Simulation summary

MoV2N [P4/nmm] / PET-OMat-S (machine-learned potential) (remark: without LO-TO splitting) / highest optical phonon frequency at Γ 551 1/cm
Ti₃Co₂Cu₃ [P6̄2m] / EAM (force field) / bulk modulus B 100 GPa
SrPb₂Br₆ [R3̄m] / DFT-LDA / calculated band gap 2.26 eV
triiodoborane [P6₃/m], at 2 GPa / N12-SX / calculated band gap 3.38 eV
KCNO [Pbcm] / DFT (PBEsol) / lowest zone-center optical phonon frequency (negative if imaginary) 82.62 1/cm / average ε_∞ 2.390 / long-wavelength refractive index n_∞ averaged over polarisation directions 1.546
In₂AlPAs₂ [Pm] / LAK / calculated band gap 1.38 eV
C₁₂H₁₂F₄CuN₂ [P1̄] / DFT-LDA (remark: doubtful: the run may have ended in a false, metastable or unconverged electronic or spin state) / net magnetic moment μ 0.00 μ_B/atom
Ag₂Sn₃Pb [Pn3̄m], on the lattice of Cu2Sn3Pb / PET-OMat-S (machine-learned potential) / C11 119.9 GPa / C12 91.13 GPa / C44 -3.62 GPa
CoNiSi [Pnma], at 5 GPa / DFT (r2SCAN) / atomic volume 10.3 Å³ per atom
CoPt4Fe3 [I4/mmm] / PET-OMat-S (machine-learned potential) (remark: not the ground state) / bulk modulus B 172 GPa
Hg₂Zn₃S₄Se [I4̄m2] / HSE03 / calculated smallest direct gap 1.532 eV
Hf₄AlC₃ [P6₃/mmc] / DFT (r2SCAN) / atomic volume 14.5 Å³ per atom